First-principles data

Compound, Symmetry, Functional, R2SCAN gap without the coupling [eV]
BiHfTaO6, #163, r²SCAN, 2.82
C12H20N12Na2NiO18, #2, r²SCAN, 1.96
CdCON2H4Cl2, #2, r²SCAN, 4.33
C3H6N8O, #14, r²SCAN, 3.44